Simulation summary

When Mg$_\text{Ca}$ in CaZn (#194) (Mg doping level: 6.25%) is calculated with v2-sregTM, the density of electronic states g(E) within roughly 0.4 eV on either side of the Fermi level is 0.724 states/eV per atom.
When a neutral As interstitial in CuGeAsTe (R3m) (28-atom cell) is calculated with DFT (r2SCAN), the density of electronic states g(E) within roughly 0.4 eV on either side of the Fermi level is 0.360 states/eV per atom.
When a neutral Al-on-Au antisite (next to 4 Al and 8 Pd) in Pd4Au3Al (I4/mmm) (32-atom cell) is calculated with hybrid DFT (HSE06), the density of electronic states g(E) within roughly 0.4 eV on either side of the Fermi level is 0.217 states/eV per atom.
When Y4Au6SiGe (Fmm2) is calculated with vdW-DF2, the density of electronic states g(E) within roughly 0.4 eV on either side of the Fermi level is 0.490 states/eV per atom.
When Sb$_\text{As}$ in MgPt$_{5}$As (#123) (1 out of 4) is calculated with DFT (LDA), the density of electronic states g(E) within roughly 0.4 eV on either side of the Fermi level is 0.458 states/eV per atom.
We ran SOGGA on Va$_\text{Ta}^{0}$ (8-fold site) in Ta$_{5}$BGe$_{3}$ (#193) (simulation box of 36 atoms) and found that its density of electronic states g(E) within roughly 0.4 eV on either side of the Fermi level is 0.408 states/eV per atom.
When Zr$_{2}$TiMoSe$_{8}$ (#12) is calculated with rVV10, the density of electronic states g(E) within roughly 0.4 eV on either side of the Fermi level is 0.550 states/eV per atom, the shear modulus (VRH average) is 23.97 GPa, the Hill Young's modulus E$_{H}$ is 59.66 GPa and the Poisson's ratio from the Hill-averaged bulk and shear moduli is 0.244.
We ran SOGGA on a neutral C vacancy in Sn2Ge3C (Cm) (30-atom cell) and found that its density of electronic states g(E) within roughly 0.4 eV on either side of the Fermi level is 0.265 states/eV per atom.
We ran DFT (PBEsol) on Al$_\text{Ga}$ in BaPd$_{3}$Ga$_{2}$ (#191) (1 out of 12) and found that its density of electronic states g(E) within roughly 0.4 eV on either side of the Fermi level is 0.325 states/eV per atom.
We ran DFT (PBEsol) on Hg$_\text{Zn}$ in Mg$_{2}$LaZn$_{3}$ (#191) (1 out of 18) and found that its density of electronic states g(E) within roughly 0.4 eV on either side of the Fermi level is 0.446 states/eV per atom.
We ran HISS on Va$_\text{Zn}^{0}$ (next to 2 Zn) in Sr$_{3}$Zn$_{3}$Al (#2) (simulation box of 28 atoms) and found that its density of electronic states g(E) within roughly 0.4 eV on either side of the Fermi level is 0.556 states/eV per atom.
When Va$_\text{Pt}^{0}$ in YPt$_{2}$Ge (#194) (simulation box of 32 atoms) is calculated with r2SCAN+SOC, the density of electronic states g(E) within roughly 0.4 eV on either side of the Fermi level is 0.394 states/eV per atom.
We ran DFT (r2SCAN) on Hg$_\text{Al}$ (next to 6 Al and 6 Co) in Co$_{3}$CuAl$_{3}$ (#160) (Hg doping level: 16.7%) and found that its density of electronic states g(E) within roughly 0.4 eV on either side of the Fermi level is 0.621 states/eV per atom and its highest spin magnetic moment among all atomic sites is 1.961 μ_B.
When Cu substituting for Co (6-fold site) in YCo5 (P6/mmm) (10% Cu) is calculated with DFT (PBEsol), the density of electronic states g(E) within roughly 0.4 eV on either side of the Fermi level is 1.330 states/eV per atom, the spin polarization near the Fermi level is -63.06 %, the total magnetic moment per cell is 11.85 μ_B and the highest spin magnetic moment among all atomic sites is 1.442 μ_B.
When Ti$_{3}$Rh$_{2}$In$_{3}$ (#189) is calculated with hybrid DFT (HSE06), the density of electronic states g(E) within roughly 0.4 eV on either side of the Fermi level is 0.352 states/eV per atom.
When Al$_\text{Zn}^{0}$ in ZnAl (#129) (simulation box of 32 atoms) is calculated with DFT (PBEsol) (remark: doubtful), the density of electronic states g(E) within roughly 0.4 eV on either side of the Fermi level is 0.345 states/eV per atom.
We ran HSEsol on N$_\text{i}^{0}$ in TiW$_{3}$N$_{4}$ (#44) (simulation box of 32 atoms) and found that its density of electronic states g(E) within roughly 0.4 eV on either side of the Fermi level is 0.276 states/eV per atom.
When Va$_\text{Ge}^{0}$ (site 3 of 4) in ordered PtNiGe$_{1.25}$Si$_{0.75}$ (#8) (simulation box of 32 atoms) is calculated with HISS, the density of electronic states g(E) within roughly 0.4 eV on either side of the Fermi level is 0.217 states/eV per atom.
We ran OFR2 on Sc$_{6}$Al$_{2}$N (#225) and found that its density of electronic states g(E) within roughly 0.4 eV on either side of the Fermi level is 0.850 states/eV per atom.
When Ti-site vanadium in anti-rutile Ti$_{2}$N (V doping level: 6.25%) is calculated with DFT (r2SCAN), the density of electronic states g(E) within roughly 0.4 eV on either side of the Fermi level is 0.476 states/eV per atom.
When Zn$_\text{Fe}$ in FePt$_{2}$Ni (#99) (1 out of 8) is calculated with DFT (PBEsol), the density of electronic states g(E) within roughly 0.4 eV on either side of the Fermi level is 1.136 states/eV per atom, the spin polarization near the Fermi level is -25.66 %, the total magnetic moment per cell is 27.67 μ_B and the highest spin magnetic moment among all atomic sites is 2.876 μ_B.
When Cd$_\text{Ag}$ in La$_{4}$Au$_{3}$Ag (#6) (1 out of 4) is calculated with r2SCAN+rVV10+SOC, the density of electronic states g(E) within roughly 0.4 eV on either side of the Fermi level is 0.841 states/eV per atom.
We ran BEEF-vdW on Hf$_\text{Ti}^{0}$ in ordered Hf$_{0.25}$Zr$_{0.5}$Ti$_{0.25}$N (#119) (simulation box of 32 atoms) and found that its density of electronic states g(E) within roughly 0.4 eV on either side of the Fermi level is 0.388 states/eV per atom.
When Ba2SrIn (P4mm) is calculated with r2SCAN+SOC, the density of electronic states g(E) within roughly 0.4 eV on either side of the Fermi level is 1.119 states/eV per atom.